DFT results

MoMn$_2$C$_2$ (011) surface in Cmcm | DFT-r2SCAN | surface energy 1.6 J/m²